Computed values

According to DFT (r2SCAN), W2VNb (F-43m) (remark: metallic, and in good metals electrons carry most of the heat) has an electronic thermal conductivity from the Wiedemann–Franz law at room temperature of 92 W/m·K, a K/G of 3.62, a longitudinal sound velocity of 5.01 km s⁻¹, a S-wave velocity VS of 2.25 km s⁻¹, an average elastic wave velocity vm of 2.54 km s⁻¹, a T_Debye of 302 K and a κL,min of 0.84 W/m·K.